Compound; Case; Theory; Remark; Energy of the conduction valley at 0.33 of the way from Γ to Z relative to the band edge (undoped host) [eV]; Change on doping in the energy of the conduction valley at 0.33 of the way from Γ to Z relative to the band edge [eV]
Si3Ge (P-4m2) with Ga on 2.08% of the Si sites (7.5×10²⁰ cm⁻³); ordered alloy, periodic array of neutral dopants, site beside 2 Si and 2 Ge, at the undoped r2SCAN lattice, site symmetry mm2, no spin-orbit coupling; HSE06 on r2SCAN geometries; "not checked against measurements; another form is close in energy, and other methods may prefer it"; 0.179; -0.001